harmonic transition-state theory on optB88-vdW//rev-vdW-DF2 run on CCHCHCHCCC* → CCCHCHCCC* + H* on Mo(110) (remark: the same calculation in rev-vdW-DF2 missed its lab check on barriers; the barrier may be far too high, as the path may not begin at the reactant's lowest pose) finished: decadic logarithm of the forward rate coefficient in s⁻¹ at 200 °C = 7.9, decadic logarithm of the forward rate coefficient in s⁻¹ at 300 °C = 8.8, decadic logarithm of the forward rate coefficient in s⁻¹ at 400 °C = 9.4, base-10 logarithm of the per-site reverse rate constant in s⁻¹ at 300 °C and unit coverages = 3.8
harmonic transition-state theory on RPBE//rev-vdW-DF2 run on reaction IrO(EtCp)* → Ir(EtCp)* + O* on Ir(111) finished: decadic logarithm of the forward rate coefficient in s⁻¹ at 200 °C = 12.9, decadic logarithm of the forward rate coefficient in s⁻¹ at 300 °C = 13.1, decadic logarithm of the forward rate coefficient in s⁻¹ at 400 °C = 13.1, base-10 logarithm of the per-site reverse rate constant in s⁻¹ at 300 °C and unit coverages = 6.0
harmonic transition-state theory on RPBE//rev-vdW-DF2 run on cyclo[C(C(CH)(CH3))CHCHC(CH2)CHCH]_ad + O_ad → cyclo[C(C(C)(CH3))CHCHC(CH2)CHCH]_ad + OH_ad on the (10-11) surface of Ru finished: log10(kf/s⁻¹) at 200 °C, per site at unit coverages = -2.0, log10(kf/s⁻¹) at 300 °C, per site at unit coverages = 0.7, log10(kf/s⁻¹) at 400 °C, per site at unit coverages = 2.6, base-10 logarithm of the per-site reverse rate constant in s⁻¹ at 300 °C and unit coverages = 3.8
harmonic transition-state theory on rev-vdW-DF2 run on dissociation of adsorbed Si3H8 into adsorbed SiH3SiH2SiH2 and H on O-covered, Si-terminated tetragonal MoSi2(112) (12.1 O nm⁻²), 1.24 nm² surface supercell (remark: this method missed its lab check on clean surfaces' barriers; the surface itself rearranges; the layer has a lower arrangement that the search missed; may include a further rebuilding of the surface; the saddle is mainly another motion than the bond's breaking) finished: decadic logarithm of the forward rate coefficient in s⁻¹ at 200 °C = 4.1, decadic logarithm of the forward rate coefficient in s⁻¹ at 300 °C = 5.4, decadic logarithm of the forward rate coefficient in s⁻¹ at 400 °C = 6.4, base-10 logarithm of the per-site reverse rate constant in s⁻¹ at 300 °C and unit coverages = 4.2